DFT results

triclinic MnInF₄ (P-1, triclinic) by r²SCAN+U -> electron mass (at 13° from [110]) 0.41 m_e, electron mass (at 13° from [1−1−1]) 2.4 m_e, electron mass (at 10° from [101]) 3.6 m_e
hexagonal rubidium dibromoiodide (P6₃/mmc, hexagonal) by r²SCAN+rVV10 -> electron mass (in the ab plane) 2.1 m_e, electron mass (along c) 0.44 m_e
beta-potassium hexafluoroaluminate by DFT (r2SCAN) -> electron mass (in the ab plane) 0.56 m_e, electron mass (along c) 0.57 m_e
monoclinic PbIn₂ThTe₄ (P2/m, monoclinic) by r²SCAN+rVV10 -> electron mass (along b) 0.39 m_e, electron mass (along [101]) 2.1 m_e, electron mass (at 3° from [10−1]) 44 m_e
monoclinic titanium(IV) nitrate (P2₁/c, monoclinic) by r²SCAN+rVV10 -> electron mass (normal to the bc plane) 34 m_e
monoclinic Li₂CuHgF₈ (C2/m, monoclinic) by DFT (r2SCAN) -> electron mass (along b) 6.7 m_e, electron mass (at 10° from [101]) 7.4 m_e
C7H11LaN10O6 (I212121) by r²SCAN+rVV10 -> electron mass (along a) 5.9 m_e
Ba2LaMoO6 (C2/m) by r²SCAN+U -> electron mass (along b) 0.84 m_e, electron mass (along a) 0.90 m_e, electron mass (normal to the ab plane) 46 m_e
CaSnCl4 (C2/m) by r²SCAN+rVV10 -> electron mass (along b) 0.48 m_e, electron mass (at 14° from c) 1.2 m_e, electron mass (at 14° from the normal to the bc plane) 5.3 m_e
monoclinic PbSCl (C2/m, monoclinic) by r²SCAN+rVV10 -> electron mass (at 9° from the normal to the ab plane) 0.64 m_e, electron mass (at 9° from a) 0.80 m_e, electron mass (along b) 0.85 m_e
Mg2MnPuO6 (R3) by r²SCAN+U -> electron mass (in the ab plane) 2.8 m_e, electron mass (along c) 1.0 m_e
orthorhombic barium peroxide (Pnma, orthorhombic) by DFT (r2SCAN) -> electron mass (along b) 0.94 m_e, electron mass (along c) 1.9 m_e, electron mass (along a) 9.5 m_e
rhombohedral Pt₃TeS₈ (R-3m, rhombohedral) by r²SCAN+rVV10 -> electron mass (in the ab plane) 0.43 m_e, electron mass (along c) 0.58 m_e
orthorhombic LuBiO₃ (Pnma, orthorhombic) by DFT (r2SCAN) -> electron mass (along a) 0.47 m_e, electron mass (along b) 1.0 m_e, electron mass (along c) 1.4 m_e
orthorhombic BaPb₃Ti₄O₁₂ (Pmm2, orthorhombic) by DFT (r2SCAN) -> electron mass (along a) 0.61 m_e, electron mass (along b) 0.64 m_e
rhombohedral boron subphosphide (R-3m, rhombohedral) by DFT (r2SCAN) -> electron mass (in the ab plane) 0.48 m_e, electron mass (along c) 0.26 m_e